Calculated properties

Calculations on P63/mmc Zr(10-11) on Im-3m V(110) with r²SCAN+rVV10 yield a work of separation of 4.04 J/m², a shortest distance across of 2.57 Å and a contact potential of -1.08 eV. Calculations on Pm-3m BaNbO3(100) on Fm-3m Au(100), fit 2 with r²SCAN+rVV10 yield a work of separation of 1.78 J/m², a shortest distance across of 3.54 Å and a contact potential of -3.12 eV. Calculations on a fcc Cu(100)/L12 ScRh3(100) stack with r²SCAN+rVV10 yield a work of separation of 4.07 J/m², a shortest distance across of 2.50 Å and a contact potential of -0.312 eV. Calculations on P63mc GaN(11-20) on F-43m GaP(110), fit 2 with r²SCAN+rVV10 yield a work of separation of 1.03 J/m², a shortest distance across of 1.82 Å and an interface dipole of -0.214 eV. Calculations on CoTa2 in I4/mcm with r²SCAN yield a bulk modulus of 237 GPa. Calculations on R-3c Al2O3(0001) on P-3m1 MgO2H2(0001) with r²SCAN+rVV10 yield a work of separation of 1.21 J/m², a shortest distance across of 1.69 Å and an interface dipole of 3.96 eV. With r²SCAN+rVV10 with HSE06 band edges, we obtain for monoclinic Sr2B2O5(001) grown on cubic Si(110) a valence offset (film less substrate) of -4.93 eV and a conduction offset (film less substrate) of 0.119 eV. With r²SCAN+rVV10, we obtain for Nb3N2 in P6322 a shear modulus of 134 GPa and a Young's modulus of 349 GPa.